Simulation summary

At the r²SCAN+rVV10 level, AcSI (#166) (for T = 300 K) shows a phononic part of the thermal conductivity of 2.9 W/m·K, an isotopically pure κph of 2.9 W/m·K, a κph with boundary scattering for 100 nm grains of 2.0 W/m·K, a phonon thermal diffusivity of 2.7 mm²/s, a constant-volume heat capacity of 1.04 MJ/(m³ K) and a Cv-weighted anharmonic phonon linewidth as % of frequency of 1.1.

According to r²SCAN, MgAl2Si2 (#164) has an intraband plasma frequency Ωp of 1.9 eV, a Fermi-surface rms of the electron group velocity of 0.44 ×10⁶ m/s, a spin-summed density of states at the Fermi energy of 0.13 per eV per atom, an electron–phonon coupling constant λ of 0.26, a transport e-ph coupling strength (λtr) of 0.24 and a median phonon energy weighted by α_tr²F(ω)/ω of 19 meV.

At the HSE level, the inner-shell 3d5/2 electrons of Ag atoms in 3R-AgRhO2 shows a binding energy EB (E_VBM = 0) of 365.22 eV.

At the r²SCAN level, GeSi2S6 (C2/c) shows a static εr of 7.9.

At the r²SCAN+U level, Ca2Cr3O8 (#2) shows an rms displacement of O along the a axis at 298 K of 0.077 Å, a square root of the b-axis mean-square displacement of O at 298 K of 0.077 Å and a 298 K rms displacement ⟨u_c²⟩^(1/2) of oxygen atoms of 0.079 Å.

At the r²SCAN+SOC level, valence-band holes in Ba3SrCa2Te6 (#12) shows a thermoelectric power at room temperature and a carrier density of 1e+18 cm⁻³ of 448 μV/K, a thermoelectric power at room temperature and a carrier density of 1e+19 cm⁻³ of 261 μV/K, a thermoelectric power at room temperature and a carrier density of 1e+20 cm⁻³ of 108 μV/K and a thermoelectric power at room temperature and a carrier density of 1e+21 cm⁻³ of 27 μV/K.

According to r²SCAN+rVV10, In4Sb3As (P-43m) (at 300 K) has a force from third-order IFCs as % of that from second-order IFCs at classical thermal displacements of 19, a four-phonon share of heat-carrying phonon scattering in per cent of 23 and a percentage contribution of tunneling to thermal conductivity of 2.

At the r²SCAN+SOC level, valence-band holes in Ta2PtSe7 (#12) (remark: The undoped crystal's own electrons and holes change the coefficient by 10 μV/K or more up to 10²⁰ per cm³ at 300 K, up to 10²¹ at 600 K and up to 10²¹ at 900 K, and the second set's often at heavier doping and lower temperature too. Those values, of which some even have their sign reversed, hang on the overlap, and on giving electrons and holes the same relaxation time. r2SCAN can close a real gap. HSE06 gives these bands no gap) shows a thermoelectric power at room temperature and a carrier density of 1e+18 cm⁻³ of -8 μV/K, a thermoelectric power at room temperature and a carrier density of 1e+19 cm⁻³ of -9 μV/K, a thermoelectric power at room temperature and a carrier density of 1e+20 cm⁻³ of -11 μV/K and a thermoelectric power at room temperature and a carrier density of 1e+21 cm⁻³ of 26 μV/K.